First-principles data

[r2SCAN] NiIrAu [P4/nmm]: g(EF) = 0.77 per eV per atom
[r²SCAN+rVV10] C28H24Co2N6O12 [P-1]: shortest Co–O distance = 1.97 Å